Computed values

According to r2SCAN, rhombohedral Al2C3Zr5 [R-3m, no. 166] has a computed energy band gap of 0.0 eV.
According to r2SCAN+rVV10, tetragonal BeTe4Zn3 [I-42m, no. 121] has a computed energy band gap of 2.3 eV.
According to r2SCAN+rVV10, tetragonal ordered AgGa0.5Al0.5Se2 [I-4, no. 82] has a computed energy band gap of 1.3 eV.
At the r2SCAN level, La2CuGaS5 [Cmc21] shows a computed energy band gap of 1.2 eV.
At the r2SCAN+rVV10 level, tetragonal Al2AuCuTe4 [I-4, no. 82] shows a computed energy band gap of 1.3 eV.
At the r2SCAN+rVV10 level, hexagonal AcCl3 [P63/m, no. 176] shows a computed energy band gap of 5.5 eV.
According to r2SCAN, monoclinic O5SbV [C2/c, no. 15] has a computed energy band gap of 2.4 eV.
At the r2SCAN level, rhombohedral Ag8F6S [R-3, no. 148] shows a computed energy band gap of 0.3 eV.